Simulation summary

We ran PBEsol on ZnSnO<sub>3</sub> (R32) and found that its K<sub>0</sub> is 171 GPa.